Computed values

crystal  space group  system  method  computed band gap [eV]  lab value
Mg<sub>2</sub>CdPbO<sub>4</sub>  P4mm  -  r²SCAN+rVV10  0.50  -
BaSrRuTiO6  P42/mmc  -  PBE  0.00  -
tin monoxide (SnO)  Pmn2<sub>1</sub>  at p = 1 GPa  SCAN  1.60  SnO (P4/nmm) at ambient pressure: band gap = 0.7 eV (indirect, optical absorption)
titanium nitride (TiN)  P6<sub>3</sub>/mmc  -  HSE06+SOC  0.00  TiN (phase not stated): band gap = 0 eV (metallic, no gap)